Computed values

Q: What does HSE give for Rb4InSbBr12 in P4/mmm?
A: The calculated band gap with spin-orbit coupling is 0.96 eV.

Task: estimate the r²SCAN result for Sc4NiIr2 in R-3m.
Answer: interband ε2 (0.5 eV) 30, interband ε2 (0.75 eV) 25, interband ε2 (1 eV) 28, interband ε2 (1.25 eV) 22, interband ε2 (1.5 eV) 26 and interband ε2 (2 eV) 15

Q: What does r²SCAN give for monoclinic Cu3TcCl8 in C2?
A: The volume is 21.6 Å³ per atom.

Task: estimate the r²SCAN result for MnPd4Al in Cmmm.
Answer: log moment slope with log volume 0.22 and hydrostatic bulk modulus 161 GPa

Q: What does r²SCAN give for monoclinic Ag2Au3Zn2 in C2/m?
A: The unscreened plasma energy of free electrons is 7.92 eV, the least unscreened plasma energy over polarisations is 7.28 eV, the plasmonic quality −ε1/ε2 at 633 nm is 2.7, the sunlight absorbed by an opaque piece is 18 %, the daylight through a 10 nm film is 40 % and the width of hyperbolic range is 0.00 eV.

Q: What does r²SCAN give for rhombohedral Pd20Sb7 in R-3?
A: The permittivity at 633 nm (ε1) is -4.1 and the permittivity at 633 nm (ε2) is 16.

Task: estimate the r2SCAN shifted to the HSE06 gap+SOC result for monoclinic CsRb3Zn2Pb2 in Pm.
Answer: calculated onset above band gap 0.37 eV, onset of direct absorption at 10 per μm 1.26 eV, direct absorption at 589 nm 60 per μm and efficiency of an ideal solar cell 0.5 μm thick by direct absorption 11.9 %

Task: estimate the r2SCAN+rVV10 result for Fr3Ca2I2Br5 in I4/mmm.
Answer: hole mass (in the ab plane) 2.3 m_e and hole mass (along c) 18 m_e

Q: What does r²SCAN give for Na2TiV2S6 in C2/m?
A: The electrons per atom (filled shells, Ti 3d) is 2.6, the electrons per atom (filled shells, V 3d) is 3.7, the band centre from the Fermi level (filled shells, V 3d) is -2.08 eV, the electrons per atom (filled shells, S 3p) is 4.8 and the band centre from the Fermi level (filled shells, S 3p) is -3.28 eV.

Task: estimate the r2SCAN+rVV10 result for Tl2BaNbCl8 in P2/m.
Answer: volume 30.3 Å³ per atom

Q: What does r2SCAN shifted to the HSE06 gap give for monoclinic Hf2Rh2BiSb in Pm?
A: The refractive index at long wavelengths is 3.94, the electronic permittivity is 15.5, the refractive index at 589 nm is 4.71, the birefringence at long wavelengths is 0.002, the birefringence at 589 nm is 0.030 and the onset of direct absorption at 1 per μm is 1.41 eV.

Q: What does r2SCAN+U give for Y2FeCrO6 in P21/c?
A: The volume is 11.1 Å³ per atom.